Calculated properties

crystal & symmetry & case & theory & remark & result \\
\hline
SiSn & P-3m1 & - & PET-MAD-S 1.6 (machine-learned potential) & - & G$_{Hill}$ 25.81 GPa; Hill Young's modulus E$_{H}$ 66.92 GPa; elastic stiffness coefficient c$_{11}$ 82.03 GPa; elastic stiffness coefficient c$_{12}$ 35.41 GPa; elastic stiffness coefficient c$_{13}$ 35.64 GPa; elastic stiffness coefficient c$_{33}$ 122.7 GPa \\
tetradymite-type Sb2SeTe2 & R-3m & -1.6% biaxial strain in the (0001) plane & PET-OMat-S+D3(BJ) (machine-learned potential) & - & min. optical phonon freq. at Γ (imag. as negative) 47.47 1/cm \\
monoclinic VW$_{3}$CN$_{3}$ & Cm & - & PET-OMAD-S (machine-learned potential) & - & volume per atom 11 Å^3/atom \\
rhombohedral YGaN$_{2}$ & R$\bar{3}$m & - & DFT (PBE) & - & low-frequency dielectric constant 63 \\
monoclinic GeSi$_{5}$N$_{8}$ & Pm & - & PET-MAD-S 1.6 (machine-learned potential) & - & formation energy per atom -1.1 eV atom⁻¹ \\
Hf7ZrN8 & P-6m2 & +1% biaxial strain in the (10-10) plane & DFT (PBEsol) & - & volume per atom 12 Å^3/atom \\
trigonal Ge$_{7}$Si & P3m1 & +0.5% biaxial strain parallel to (0001) & DFT (PBEsol) & - & calculated band gap 0.0 eV \\
Mn3Sn & P63/mmc & spins alternating (0001) planes & DFT (PBE) & - & volume per atom 14 Å^3/atom \\
orthorhombic GeSb$_{2}$SeTe$_{3}$ & Imm2 & - & DFT (PBEsol) & - & formation energy per atom -0.1 eV atom⁻¹ \\
Zr2CN & P4/mmm & +3% biaxial strain in the (100) plane, other dimensions held & DFT (PBE) & without LO-TO splitting & maximum zone-center phonon frequency (no LO-TO splitting) 464 1/cm \\
MnRuCo2Pt2Ni2 & P4/mmm & - & DFT (PBE) & - & volume per atom 13 Å^3/atom \\
Cu6Sn5 & C2/c & +2% biaxial strain in the (001) plane, other dimensions held & PET-MAD-S 1.6 (machine-learned potential) & - & strain-induced change in total energy 8.287 meV per atom; average in-plane stress (tensile positive) 3.588 GPa \\